Computed values

r2SCAN+U+rVV10 run on Co2Tl3KCl8 (P-3m1) finished: mean Bader basin volume (K) = 19.0 Å³, mean Bader basin volume (Tl) = 35.8 Å³, mean Bader basin volume (Co) = 12.5 Å³, mean Bader basin volume (Cl) = 32.9 Å³